CoPdSi₂ (P2₁/m, monoclinic) was studied in MACE-MPA-0 (machine-learned potential), where its bulk elastic modulus equals 164 GPa.

A nanosheet of molybdenum(VI) oxide (under an in-plane biaxial strain of -1.5%) was studied in GLLB-SC, where its harmonic average of the effective mass of holes over crystal directions equals 1.269 m0.

Within DFT-PBEsol, CrReO₆ (P4/mbm, tetragonal) (in the CrMoO₆ lattice) is found to have a calculated bandgap of 0.00 eV.

Within rVV10, ScCoBC (P4mm) (remark: doubtful: it includes the strain energy of another functional's geometry) is found to have a ΔEf of -0.27 eV/atom.

Within DFT (LDA), Na₃AgO (Pm3̄m, cubic) (-2.4% (001) biaxial strain, out-of-plane dimension fixed) (remark: without LO-TO splitting) is found to have a top zone-centre optical mode of 440 cm⁻¹.

Within PBE0@PBE, antifluorite lithium telluride (+1.5% uniaxial strain parallel to [001]) is found to have a calculated bandgap of 3.79 eV.

Within DFT-r2SCAN, NbRuCuAl (Pmmm, orthorhombic) ((001) in-plane biaxial strain of +2.4%) is found to have a lattice constant a of 3.171 Å, a b-axis lattice constant of 4.351 Å, a unit-cell edge length c of 4.331 Å, a mass density of 7.905 g/cc, an average nearest-neighbor distance of 2.684 Å and a min. Al–1NN distance of 2.684 Å.

Within DFT-PBE, Mn5Si3 (P63/mcm) (-3% biaxial strain in the (0001) plane) is found to have an average DOS within approximately ±0.4 eV of the Fermi level of 1.222 states/eV per atom, a strain energy Es of 33.23 meV atom⁻¹ and an average in-plane stress (σxx + σyy)/2 (tensile > 0) of -15.75 GPa.

Hf₃As₄ (I4̄3d, cubic) was studied in DFT (LDA), where its calculated bandgap equals 0.00 eV.

Within MACE-MPA-0 (machine-learned potential), CoNiSi₄ (P4/mmm, tetragonal) ((001) in-plane biaxial strain of +2%) is found to have a strain energy Es of 6.089 meV atom⁻¹ and an average in-plane stress (σxx + σyy)/2 (tensile > 0) of 3.692 GPa.

NbFeCo₃Cu₃ (P4̄m2, tetragonal) was studied in BLYP, where its average DOS within approximately ±0.2 eV of the Fermi level equals 0.593 states/eV per atom, its spin polarisation of the electronic states near the Fermi level equals -63.41 % and its largest atomic spin magnetic moment equals 2.885 μB.

Cd5Se2Te3 (R3m) was studied in PBE0, where its calculated lowest direct bandgap equals 1.553 eV.